DFT results

MoSn2O4 (space group P21/c) was studied in r²SCAN+rVV10, where its ρ_calc equals 6.08 g/cm³, its formation energy with respect to competing phases equals 38 meV/atom, its cohesive energy per atom equals 5.20 eV per atom and its density of states at the Fermi level equals 0.06 per eV per atom.
Within r²SCAN, Pd2InSi (space group P21/m) is found to have a ρ_calc of 8.62 g/cm³, a cohesive energy per atom of 4.35 eV per atom and a density of states at the Fermi level of 0.274 per eV per atom.
Cu2TaO3 (space group Cmcm) was studied in r²SCAN, where its ρ_calc equals 7.64 g/cm³, its formation energy with respect to competing phases equals 172 meV/atom, its cohesive energy per atom equals 5.80 eV per atom and its density of states at the Fermi level equals 0.09 per eV per atom.
Ge3MoN4 (space group C2) was studied in r²SCAN, where its ρ_calc equals 5.68 g/cm³, its formation energy with respect to competing phases equals 35 meV/atom, its cohesive energy per atom equals 4.78 eV per atom and its density of states at the Fermi level equals 0.05 per eV per atom.
CsLiMgH4 (space group P4/nmm) was studied in r²SCAN, where its ρ_calc equals 2.67 g/cm³, its formation energy with respect to competing phases equals 114 meV/atom and its cohesive energy per atom equals 2.16 eV per atom.
Within r²SCAN, Sr2YbRuO6 (space group P21/c) is found to have a ρ_calc of 6.76 g/cm³, a formation energy with respect to competing phases of -37 meV/atom and a cohesive energy per atom of 5.54 eV per atom.
Within r²SCAN+rVV10, Bi3ScAs4 (space group P3m1) is found to have a ρ_calc of 7.80 g/cm³, a formation energy with respect to competing phases of 48 meV/atom, a cohesive energy per atom of 3.40 eV per atom and a density of states at the Fermi level of 0.16 per eV per atom.
Zr3MoN5 (space group Pmc21) was studied in r²SCAN, where its ρ_calc equals 6.91 g/cm³, its formation energy with respect to competing phases equals 59 meV/atom, its cohesive energy per atom equals 6.66 eV per atom and its density of states at the Fermi level equals 0.18 per eV per atom.